Simulation summary

Compound  Functional  Shortest Ta–N bond length between adsorbate and surface [Å]  Shortest adsorbate-surface Ta-Ta bond length [Å]  Shortest N–Ta bond length between adsorbate and surface [Å]  Length of the C–C bond in the adsorbed state [Å]  max. Ta-N bond length (adsorbate) [Å]  max. C-N bond length (adsorbate) [Å]
Ta((CH3)3CN)(HN(CH3)2)(N(CH3)2)2N adsorbed on N-terminated ε-TaN(10-11)  rev-vdW-DF2  2.36  3.31  1.99  1.54  2.37  1.49